Task: estimate the r2SCAN+rVV10 result for SrI2 [Pnma].
Answer: highest value of the Brillouin figure n⁷p²/(ρv) 638.9 10⁻⁹ m² s/kg, pressure dependence of the mean index of refraction d⟨n⟩/dP 39.30 10⁻³ per GPa, largest stress-optical coefficient 19 per TPa and largest longitudinal-mode acousto-optic figure of merit 60.48 10⁻¹⁵ s³/kg

Q: What does r2SCAN+rVV10 give for LiCs2AsO4 [Cmc2_1]?
A: The highest value of the Brillouin figure n⁷p²/(ρv) is 106 10⁻⁹ m² s/kg, the pressure dependence of the mean index of refraction d⟨n⟩/dP is 12.43 10⁻³ per GPa, the largest stress-optical coefficient is 3.91 per TPa and the largest longitudinal-mode acousto-optic figure of merit is 7.20 10⁻¹⁵ s³/kg.

Task: estimate the r2SCAN meta-GGA result for Rh2HgS4 [Fd-3m].
Answer: highest value of the Brillouin figure n⁷p²/(ρv) 11.4 10⁻⁹ m² s/kg, pressure dependence of the mean index of refraction d⟨n⟩/dP -12.28 10⁻³ per GPa, largest stress-optical coefficient 62.41 per TPa and largest longitudinal-mode acousto-optic figure of merit 79.55 10⁻¹⁵ s³/kg

Task: estimate the r2SCAN+rVV10 result for V2SrTl4O8 [C2].
Answer: highest value of the Brillouin figure n⁷p²/(ρv) 1427.8 10⁻⁹ m² s/kg, pressure dependence of the mean index of refraction d⟨n⟩/dP 47.07 10⁻³ per GPa, largest stress-optical coefficient 91.73 per TPa and largest longitudinal-mode acousto-optic figure of merit 235.9 10⁻¹⁵ s³/kg

Task: estimate the r2SCAN+rVV10 result for beta-RbSiH3.
Answer: highest value of the Brillouin figure n⁷p²/(ρv) 1985.8 10⁻⁹ m² s/kg, pressure dependence of the mean index of refraction d⟨n⟩/dP 68.10 10⁻³ per GPa, largest stress-optical coefficient 29.9 per TPa and largest longitudinal-mode acousto-optic figure of merit 114.2 10⁻¹⁵ s³/kg

Q: What does r2SCAN+rVV10 give for Hg3As2O8 [P2_1/c]?
A: The highest value of the Brillouin figure n⁷p²/(ρv) is 202.1 10⁻⁹ m² s/kg, the pressure dependence of the mean index of refraction d⟨n⟩/dP is 8.57 10⁻³ per GPa, the largest stress-optical coefficient is 17.9 per TPa and the largest longitudinal-mode acousto-optic figure of merit is 11.3 10⁻¹⁵ s³/kg.

Task: estimate the r2SCAN+rVV10 result for SrGeSeS [Cmc2_1].
Answer: highest value of the Brillouin figure n⁷p²/(ρv) 26411 10⁻⁹ m² s/kg, pressure dependence of the mean index of refraction d⟨n⟩/dP 73.53 10⁻³ per GPa, largest stress-optical coefficient 105.7 per TPa and largest longitudinal-mode acousto-optic figure of merit 528.91 10⁻¹⁵ s³/kg

Q: What does r2SCAN+rVV10 give for Ca2AsI [R-3m]?
A: The highest value of the Brillouin figure n⁷p²/(ρv) is 538.3 10⁻⁹ m² s/kg, the pressure dependence of the mean index of refraction d⟨n⟩/dP is 21.49 10⁻³ per GPa, the largest stress-optical coefficient is 7.26 per TPa and the largest longitudinal-mode acousto-optic figure of merit is 15.4 10⁻¹⁵ s³/kg.

Q: What does r2SCAN+rVV10 give for PbRb3F7 [Cm]?
A: The highest value of the Brillouin figure n⁷p²/(ρv) is 57.6 10⁻⁹ m² s/kg, the pressure dependence of the mean index of refraction d⟨n⟩/dP is 10.01 10⁻³ per GPa, the largest stress-optical coefficient is 8.65 per TPa and the largest longitudinal-mode acousto-optic figure of merit is 4.50 10⁻¹⁵ s³/kg.

Q: What does r2SCAN+rVV10 give for Cd2P3Cl [C2/c]?
A: The highest value of the Brillouin figure n⁷p²/(ρv) is 1030.4 10⁻⁹ m² s/kg, the pressure dependence of the mean index of refraction d⟨n⟩/dP is 13.28 10⁻³ per GPa, the largest stress-optical coefficient is 29.9 per TPa and the largest longitudinal-mode acousto-optic figure of merit is 21.21 10⁻¹⁵ s³/kg.

Task: estimate the r2SCAN meta-GGA result for Na6Mg2C4O16S [Fd-3].
Answer: highest value of the Brillouin figure n⁷p²/(ρv) 35.5 10⁻⁹ m² s/kg, pressure dependence of the mean index of refraction d⟨n⟩/dP 3.50 10⁻³ per GPa, largest stress-optical coefficient 3.2 per TPa and largest longitudinal-mode acousto-optic figure of merit 0.55 10⁻¹⁵ s³/kg

Q: What does r2SCAN+rVV10 give for Na3H3Se2S [P21/m]?
A: The highest value of the Brillouin figure n⁷p²/(ρv) is 491.3 10⁻⁹ m² s/kg, the pressure dependence of the mean index of refraction d⟨n⟩/dP is 22.15 10⁻³ per GPa, the largest stress-optical coefficient is 76.9 per TPa and the largest longitudinal-mode acousto-optic figure of merit is 25.83 10⁻¹⁵ s³/kg.

Q: What does r2SCAN+rVV10 give for Na2KBP2 [C2/m]?
A: The highest value of the Brillouin figure n⁷p²/(ρv) is 2304 10⁻⁹ m² s/kg, the pressure dependence of the mean index of refraction d⟨n⟩/dP is 26.64 10⁻³ per GPa, the largest stress-optical coefficient is 164.39 per TPa and the largest longitudinal-mode acousto-optic figure of merit is 120.94 10⁻¹⁵ s³/kg.